Computed values

Ta2NbCr3N6 (P31m) was studied in SCAN (remark: doubtful: it includes the strain energy of another functional's geometry), where its energy of mixing from NbCrN2 and TaCrN2 in the P3m1 structure equals -5.143 meV/atom.